DFT results

## the reaction H2* + F* → HF* + H* on Ru(0001) precovered with 11.8 F per nm², 1.02 nm² cell
RPBE//rev-vdW-DF2 results
remark: it binds differently on the clean surface
ETS(covered) − ETS(clean), both relative to the gas phase: 1.96 eV

## step SiH4* → SiH3* + H* on Si-precovered CsCl-type RuSi(110) (Ru/Si termination, 14.4 Si nm⁻²), 0.97 nm² cell
optB88-vdW//rev-vdW-DF2 results
remark: the same calculation in rev-vdW-DF2 missed its lab check on clean surfaces' barriers; the surface itself rearranges; it binds differently on the clean surface
ETS(covered) − ETS(clean), both relative to the gas phase: 1.66 eV

## CH3CH(CH3)OH* → CH3CH(CH3)O* + H* on EtCp-precovered Mo(110) (2.3 EtCp/nm²), 1.75 nm² cell
r²SCAN+rVV10//rev-vdW-DF2 results
remark: the same calculation in rev-vdW-DF2 missed its lab check on clean surfaces' barriers; the clean surface's cell may differ in width
ETS(covered) − ETS(clean), both relative to the gas phase: 0.43 eV

## the reaction Ti(N(CH3)2)2Cl2* → Ti(N(CH3)2)Cl2* + N(CH3)2* on Si-terminated C54-TiSi2(111) precovered with 8.8 Si per nm², 1.36 nm² cell
rev-vdW-DF2 results
remark: this method missed its lab check on clean surfaces' barriers; DFT didn't follow the whole path; it binds differently on the clean surface
ETS(covered) − ETS(clean), both relative to the gas phase: 0.83 eV